Simulation summary

SCAN+rVV10 predicts that TiTe3 [P4/mmm] (+2% biaxial strain in the (110) plane) has a volume per atom of 29.1 Å^3/atom. r2SCAN meta-GGA predicts that AuAgLa6O12 [C2/m, #12] (under biaxial strain of -4.5% in the (001) plane, other dimensions fixed) has an energy difference ΔE with respect to the unstrained lattice of 76.62 meV per atom and a mean in-plane stress σ_∥ (positive = tensile) of -19.20 GPa. DFT (PBEsol) gives Zn5Cu4 [I4/mmm, #139] (ε_biax = -1% in the (001) plane) a density of electronic states g(E) within roughly 0.2 eV on either side of the Fermi level of 0.224 states/eV per atom and a mean in-plane stress σ_∥ (positive = tensile) of -0.499 GPa. PET-OMAD-S (machine-learned potential) gives ZrPbN2 [R-3m, #166] a ΔH_f of -0.72 eV/atom.